{"compound": "calcio-olivine (Ca2SiO4)", "method": "hybrid DFT (HSE06)", "calculated band-gap energy [eV]": 5.95}
{"compound": "TiRu2NiAl2", "space_group": "Cmmm", "system": "on the lattice of TiRu2RhAl2", "method": "DFT (r2SCAN)", "⟨dNN⟩ [Å]": 2.572, "⟨d⟩ from the Ni site to its 8 NNs [Å]": 2.602}
{"compound": "Au2Cu3", "space_group": "I4/mmm", "system": "at 3 GPa", "method": "DFT (r2SCAN)", "remark": "without LO-TO splitting", "highest Γ-point phonon frequency [cm^-1]": 212}
{"compound": "AgCuIn2", "space_group": "Amm2", "method": "DFT-PBEsol", "average volume per atom [Å³ per atom]": 18.7}
{"compound": "Pb2AlTaO6", "space_group": "P4/mmm", "method": "DFT (r2SCAN)", "remark": "doubtful", "average electron effective mass [mₑ]": 0.44}
{"compound": "RuPt2Al4", "space_group": "R-3m", "method": "HSE12s+SOC", "calculated band-gap energy [eV]": 0.00}
{"compound": "BeCd3SeTe3", "space_group": "P3m1", "method": "DFT (r2SCAN)", "average electron effective mass [mₑ]": 0.13}
{"compound": "Mo2Ag2Cu", "space_group": "I4mm", "system": "+0.8% uniaxial strain along [001]", "method": "DFT-PBEsol", "frequency of the lowest Γ-point optical mode (negative values denote imaginary frequencies) [cm^-1]": 79.80}
{"compound": "Nb3W5", "space_group": "Im-3m", "system": "on the lattice of V3W5", "method": "DFT (r2SCAN)", "calculated band-gap energy [eV]": 0.00}
{"compound": "Ra3Sr3S2O4", "space_group": "P-1", "method": "r2SCAN+D3(BJ)", "heat of formation [eV/atom]": -2.55}
{"compound": "RbLiO", "space_group": "P4/nmm", "method": "AK13", "ε∞ (isotropic average)": 2.678, "polarization-averaged long-wavelength refractive index": 1.636}
{"compound": "Sn2In2Te5", "space_group": "Cm", "method": "PET-OMat-S (machine-learned potential)", "remark": "without LO-TO splitting", "highest Γ-point phonon frequency [cm^-1]": 134}
{"compound": "MgHg4S4Se", "space_group": "R3m", "method": "PBEsol+D3(BJ)", "heat of formation [eV/atom]": -0.46}
{"compound": "WNb2Rh3", "space_group": "P4/mmm", "method": "DFT (LDA)", "calculated band-gap energy [eV]": 0.00}
{"compound": "Hg7Sn", "space_group": "Fm-3m", "method": "HSE12", "calculated band-gap energy [eV]": 0.00}
{"compound": "Ga3AlN3P", "space_group": "R3m", "method": "DFT-PBEsol", "frequency of the lowest Γ-point optical mode (negative values denote imaginary frequencies) [cm^-1]": 149.2, "direction-averaged lattice contribution to the thermal conductivity at 300 K [W m⁻¹ K⁻¹]": 43.92, "lattice contribution to the thermal conductivity normal to the c axis at 300 K [W m⁻¹ K⁻¹]": 43.37, "κL,c(300 K) [W m⁻¹ K⁻¹]": 45.03, "average κL at 300 K (isotopically pure) [W m⁻¹ K⁻¹]": 45.42}